crystal	symmetry	system	theory	remark	result
trigonal ditantalum nitride	P-31m	Co hopping between interstitial positions	HSE06 on r2SCAN geometries	not checked against measurements; a hybrid on so coarse a k-mesh is unreliable in a metal	Em in the (001) plane 1.65 eV
Si	Fd-3m	recoiling Si atom, bonded to 4 Si, 144-atom cell at 0 K, kicked about 3° off [210], 38° from pointing at a bonded neighbour, on a line that passes 1.4 Å from the Si atom 3.6 Å ahead, one trajectory after a recoil of 17.2 eV	r2SCAN molecular dynamics	-	recoil atom kinetic energy after 37.73 fs 1.64 eV; recoil atom kinetic energy after 56.33 fs 0.09 eV; recoil atom kinetic energy after 85.44 fs 0.07 eV
bare (111) face of copper	-	reaction Hf(NO3)4 → HfN4O12* (with its ring open) at a full inhibitor layer of acetylacetone (enol) (bound by Hacac → C5H7O2* + ½ H2; 2.7 per nm²), lateral cell area 1.48 nm², under 10 Pa of gas	transition-state theory on rev-vdW-DF2//r2SCAN+rVV10	not checked against measurements; the inhibitors move aside, over an unknown barrier; with estimated vibrations	Arrhenius parameter Ea for the rate constant from the adsorbed state at 250 °C 0.16 eV; log10[k(250 °C)/s⁻¹] for the adsorbed precursor state reacting 11.6; log kb (base 10, backward reaction, s⁻¹) at 250 °C -0.7; base-10 logarithm of the reactive sticking coefficient, 250 °C 0.0
β-Si3N4(0001) with 6.0 NH2 and 6.0 NH per nm², after replacing 2.0 NH2 per nm² by F	-	surface unit cell of 1.50 nm²	HSE06//r2SCAN+rVV10	-	vacuum level shift relative to the unmodified surface, referenced to the electrostatic potential deep in the slab 0.58 eV
gas-phase dissociative ionization e⁻ + GeHMe2Cl → GeHMeCl⁺ + CH3 + 2 e⁻	-	-	ωB97M-V//ωB97X-D3(BJ)	not checked against measurements	thermodynamic threshold (T = 0 K) 10.77 eV
amorphous HfO2 with 6.7×10¹⁴ OH/cm²	-	tetrakis(dimethylamido)hafnium adsorbed on a full inhibitor layer of (diethylamino)trimethylsilane (bound by SiMe3(NEt2) + H* → SiC3H9* + C4H11N; 2.5 per nm²), less one molecule per cell,, 1.19 nm² surface unit cell	HSE06-D3(BJ)//r2SCAN+rVV10	not checked against measurements; one patch of a glass that a learned potential made	adsorption energy for molecular (undissociated) adsorption, negative if favorable -1.25 eV
cubic tantalum	Im-3m	substitutional Mg (Ta site) at the 1/2⟨111⟩ dislocation of screw character, dislocation with b = 1/2⟨111⟩ lying along ⟨111⟩, defect–image distance 8.5 Å along the line	DFT-PBEsol	-	shortest interatomic distance to Mg in the bulk crystal 2.88 Å; Löwdin charge of Mg in the bulk 1.20 e
an isolated pair of neutral Ca and Cr atoms	-	lowest electronic state found, relative to the separate atoms	scalar-relativistic CCSD(T)	not checked against measurements	interaction potential at an internuclear distance of 0.25 Å 5735.0 eV; interaction potential at an internuclear distance of 0.3 Å 3744.6 eV; interaction potential at an internuclear distance of 0.35 Å 2519.6 eV; interaction potential at an internuclear distance of 0.4 Å 1752.1 eV; interaction potential at an internuclear distance of 0.45 Å 1263.1 eV; interaction potential at an internuclear distance of 0.5 Å 940.7 eV
In substituting for one Nb atom at a depth of 0.7 Å in Si-terminated NbSi2(10-12)	-	indium relaxes away from the ideal site	rev-vdW-DF2	-	perpendicular height of indium measured from the outermost atoms of the clean surface 0.03 Å; distance of In from the ideal lattice position 0.89 Å; d_min(In–Si) 2.84 Å; d_min(In–Nb) 3.11 Å; partial charge on In from Bader analysis 0.39 e; Δr_max (host atoms) 1.12 Å
aluminum nitride	-	N on the Al site, charge -1, spin 1/2, about Cs symmetry, nucleus: Al with 4 N at 1.87 to 2.06 Å, 3.12 Å from the atom with the most spin, mean of 2 alike	hybrid DFT (HSE06)	-	quadrupole coupling constant CQ(²⁷Al) 8.00 MHz; quadrupole asymmetry parameter 0.66; net unpaired spin inside the atomic Voronoi polyhedron 0.014 electrons; spin-up minus spin-down s occupation in the atom's PAW sphere 0.003 electrons; atomic p spin population ρp (PAW sphere) 0.005 electrons; Nd↑ − Nd↓ in the atom's PAW sphere 0.002 electrons
lone Ru adatom on TiN(111) with O filling all the sites that the next N layer would occupy	-	-	r2SCAN+rVV10	this method missed its lab check on barriers; an idealized termination	ΔE_hop, easy direction 0.724 eV
gas-phase formation of the bare Ni⁺ ion via e⁻ + Ni(PF3) → Ni⁺ + PF3 + 2e⁻	-	-	B2GP-PLYP-D3(BJ)//ωB97X-D3(BJ)	not checked against measurements	thermodynamic threshold (T = 0 K) 10.09 eV
alpha-quartz silica	P3_221	H interstitial neighboring the F interstitial, most favourable atomic arrangement for each defect charge	hybrid DFT (HSE06)	one charge would lose its carrier to a band; not checked against measurements	transition level ε(+/0) measured from the VBM -0.04 eV; pressure derivative of the (+1/0) level position above the valence-band maximum 142 meV/GPa; ∂(E_CBM − ε(+1/0))/∂P -37 meV/GPa
wurtzite beryllium oxide	P6_3mc	Be-site vacancy, most favourable atomic arrangement for each defect charge	DD-r2SCAN	not checked against measurements	lowest principal value of the force dipole tensor at defect charge q = -1, Fermi level at the top of the valence band (positive when it dilates the crystal) -3.2 eV; intermediate principal double-force moment of the defect (elastic dipole, positive = expansive), charge -1, Fermi level at the top of the valence band 9.5 eV; largest eigenvalue of the defect force-dipole tensor at charge -1, with the Fermi level at the valence band edge (positive when the defect expands the lattice) 9.5 eV
C54-titanium disilicide	-	diffusion of Ti-site Mn via Ti vacancies, path: the lowest for long-range travel along one line	RPBE	a rival form or path lies close; not checked against measurements	migration volume ΔVm = ∂Em/∂P 10.0 Å3; biaxial strain sensitivity of the activation energy for migration, (001) plane, tension positive -139 meV/%; strain coefficient of the migration energy under uniaxial tension along [100] -66 meV/%
reaction Ni(tmeda)Cl2* → Ni(CH3N(CH2)CH2CH2N(CH3)CH3)Cl2* + H* on Al/Ni-terminated NiAl(110) precovered with 12.2 Al per nm²	-	1.64 nm² cell, tmeda: tetramethylethylenediamine	harmonic transition-state theory on optB88-vdW//rev-vdW-DF2	the same calculation in rev-vdW-DF2 missed its lab check on clean surfaces' barriers; only an estimate, as no saddle converged; may be too fast, as any rise to the separated fragments isn't counted	log10 of the reaction probability per incident gas molecule at 300 °C 0.0